1. tetragonal Hf5MnCo4 in #123: DFT-PBEsol heat of formation -0.36 eV atom⁻¹
2. monoclinic SnGeSeTe in #6, -3% (001) biaxial strain: rev-vdW-DF2 average volume per atom 26.6 Å³ per atom